Calculated properties

* GaAsO4 [I41md]: r²SCAN bulk modulus B_0 216 GPa
* Mn2 O5 Ti1 [Cmc2_1]: HSE06 calculated direct gap E_g^dir 2.68 eV, D_calc 4.36 g/cm3, energy relative to the most stable decomposition products 45 meV atom⁻¹